First-principles data

We ran LAK on r2SCAN geometries on an O atom (bonded to 2 In, 1 Ga and 1 Zn; 2.88 Å from the defect) at interstitial H (charge -1; as H on metal; nearest metals Zn at 1.7 Å, In at 1.8 Å, In at 2.8 Å, Ga at 3.3 Å and Zn at 3.5 Å) in amorphous phase of InGaZnO$_{4}$ (3 K/ps quench) (remark: such values missed their lab check; a learned potential made the glass; usually not the lowest form at this charge; the sign means little, as η is near 1) and found that its quadrupole coupling C_Q of ¹⁷O is 2.45 MHz.